Q: What does LDA give for a 4-layer stack of BN in Ab Ca Ac Cb stacking (sites lettered from the bottom, anions in capitals) (remark: not checked against measurements; the LDA lacks long-range dispersion)?
A: The E_b per interface is 10.24 meV/Å^2.

Q: What does RPBE//r2SCAN+rVV10 give for the etch step (*O)2SiF2 + CF2(g) → (*O)SiF2-CF2-*O (CF2 inserting into the Si-O back bond) on α-quartz SiO2(0001) with a silanol number of 9.7 OH/nm² (all geminal) (1.44 nm² cell) (remark: not checked against measurements)?
A: The E_ads of the reactant (negative if bound) is -0.11 eV, the product energy relative to the separated reactants is 0.52 eV and the ΔE_r for the best of the sites examined (separated reactants to product) is 0.13 eV.

Q: What does HSE06 on r2SCAN+rVV10 geometries give for non-polar orthorhombic (Pbcn) HfO2 with uncompensated vacancies on 1.56% of the O sites (clamped to the polar phase's (001) plane at -2% biaxial strain, in its own lowest orientation, Hf32O63 cell) (remark: not checked against measurements)?
A: The energy relative to the polar o-phase (Pca2_1) film is -29.2 meV per formula unit.

Q: What does r2SCAN give for an O atom (bonded to 1 In, 1 Ga and 1 Zn; 3.83 Å from the defect) at interstitial H (charge +1; as a hydroxyl; nearest metals Ga at 2.4 Å, In at 2.7 Å, In at 2.7 Å, Ga at 3.0 Å and Zn at 3.3 Å) in amorphous In-Ga-Zn-O (In:Ga:Zn = 1:3:2) (remark: such values missed their lab check; a learned potential made the glass; the sign means little, as η is near 1)?
A: The ¹⁷O quadrupole coupling constant (C_Q) is -4.33 MHz and the electric-field-gradient (EFG) asymmetry η is 1.

Task: estimate the HSE06//r2SCAN+rVV10 result for the hydroxylated bixbyite In2O3(111) surface bearing 3.4 bridging OH/nm², after 3.4 OH/nm² were substituted by F (1.78 nm² cell).
Answer: E_VBM − E_vac of the slab -7.96 eV and LUMO level of the slab relative to vacuum -5.22 eV

Q: What does r2SCAN molecular dynamics give for a recoiling N atom in Si3N4 (β-Si3N4 structure, on a threefold axis, bonded to 3 Si, 182-atom cell at 0 K, kicked about 3° off [0001], 87° from pointing at a bonded neighbour, on a line that passes 0.1 Å from the N atom 2.9 Å ahead, one trajectory after a recoil of 17.2 eV)?
A: The final N_vac(N) is 1, the final N_vac(Si) is 0.00, the residual misplaced atom count (interstitial, shifted or anti-site) is 2, the like-atom replacement count is 1 and the final PKA displacement is 2.7 angstrom.

Q: What does HSE06+rVV10 on r2SCAN+rVV10 geometries give for one Mo atom on free-standing pristine monolayer 1H-MoS2, at 6% biaxial tension (remark: the same calculation in r2SCAN+rVV10 missed its lab check)?
A: The E_b at the lowest-energy site, relative to the free atom (positive = bound) is 4.18 eV.

Task: estimate the r2SCAN+rVV10 result for the reaction Ru(EtCp)(NC4H4) → Ru(NC4H4)* + EtCp* (Ru(EtCp)(NC4H4) = (ethylcyclopentadienyl)(pyrrolyl)ruthenium) on Cu2O(100) with 5.6 bridging OH/nm² (model of native copper oxide) (1.43 nm² cell) (remark: this method missed its lab check on barriers).
Answer: E_a from the adsorbed state 3.42 eV and transition-state level, with the zero of energy at the separated reactants 2.25 eV

Task: estimate the PBEsol on HSE06 geometries result for vanadium at an interstitial site in Si (charge +2, spin 3/2, about Td symmetry, nucleus: Si with 4 Si at 2.35 to 2.36 Å, 6.09 Å from the atom with the most spin, mean of 24 alike) (remark: the isotropic part lacks core polarization).
Answer: isotropic HFCC of ²⁹Si -0.97 MHz and anisotropic ²⁹Si hyperfine constant b (A∥ = a + 2b) -0.26 MHz

Q: What does r2SCAN+rVV10//rev-vdW-DF2 give for CH3I(ads) on Ni(111) (remark: the same calculation in rev-vdW-DF2 missed its lab check)?
A: The ΔE_ads (negative for stable adsorption) is -1.04 eV and the ΔE_form with CH4, HI and H2 gases as the energy reference is -0.31 eV.

Task: estimate the r2SCAN result for Mn at the (11-23)[1-100] symmetric tilt grain boundary in hcp Ru (substituting for Ru 1.2 Å from the boundary plane, one solute atom per 0.83 nm²) (remark: this method missed its lab check).
Answer: dopant or impurity segregation energy, bulk Ru substitutional site as zero (negative if trapped) -0.35 eV

Q: What does optB88-vdW//rev-vdW-DF2 give for N(ads) on Ir(111) with an existing NH coverage of 5.8 nm⁻² (1.03 nm² cell) (remark: the same calculation in rev-vdW-DF2 missed its lab check on clean surfaces)?
A: The formation energy (reference species: NH3(g), H2(g)) is 1.19 eV and the adsorption energy relative to that on the clean surface (positive = destabilized) is 0.67 eV.

Q: What does PBE0-D3(BJ)//ωB97X-D3(BJ) give for the gas-phase ion-pair formation e⁻ + AlEt2 → AlEt⁺ + C2H5⁻ + e⁻ (remark: not checked against measurements)?
A: The reaction threshold energy from thermochemistry at 0 K is 9.46 eV.

Task: estimate the a collision-limit estimate on ωB97M(2)//PBE0-D3(BJ) result for the gas-phase reaction Ga(allyl)Me2 → GaMe2 + allyl (remark: not checked against measurements).
Answer: log10(k∞,max/s⁻¹) at 200 °C -10.0, log10(k∞,max/s⁻¹) at 300 °C -5.1 and log10(k∞,max/s⁻¹) at 400 °C -1.6

Task: estimate the harmonic transition-state theory on optB88-vdW//rev-vdW-DF2 result for the dissociation of adsorbed AlBr3 into adsorbed AlBr2 and Br on Mo(111) (remark: the same calculation in rev-vdW-DF2 missed its lab check on barriers).
Answer: log10 of the rate constant of the forward reaction in s⁻¹ at 200 °C 10.9, log10 of the rate constant of the forward reaction in s⁻¹ at 300 °C 11.2, log10 of the rate constant of the forward reaction in s⁻¹ at 400 °C 11.4, base-10 logarithm of the per-site reverse rate constant in s⁻¹ at 300 °C and unit coverages 7.3 and log10 γ at 300 °C, γ = reaction probability per gas-surface collision 0.0

Task: estimate the r2SCAN result for an O atom (bonded to 2 Ga and 1 Zn; 2.93 Å from the defect) at an O vacancy holding one H (charge +1; as H on metal; the missing O was bonded to 1 Ga and 3 Zn; nearest metals Ga at 1.7 Å, Zn at 2.0 Å, Zn at 2.3 Å, Zn at 2.6 Å and Ga at 3.8 Å) in low-density a-InGaZnO4 (ρ = 4.75 g/cm³) (remark: not checked against measurements; a learned potential made the glass; without the cell's charged background, about 0.2 eV higher per unit of positive charge; with the core hole its sign may differ).
Answer: initial-state oxygen 1s core-electron binding energy minus its mean value in the film without defects -0.15 eV and initial-state ΔBE(O 1s) vs. the same atom without the defect 0.35 eV